DFT results

compound  system  method  remark  NQCC C_Q for ¹⁷O [MHz]  asymmetry η<sub>Q</sub> of the quadrupole coupling tensor
a-InGaZnO<sub>4</sub> model prepared by cooling at 3 K/ps  O atom (bonded to 1 Ga and 3 Zn; 3.00 Å from the defect) at an O vacancy (charge +2; the missing O was bonded to 2 Ga and 1 Zn; nearest metals Ga at 1.9 Å, Ga at 2.0 Å, Zn at 2.7 Å, Zn at 2.8 Å and Zn at 3.2 Å)  r²SCAN  such values missed their lab check; a learned potential made the glass; the sign means little, as η is near 1  2.31  0.94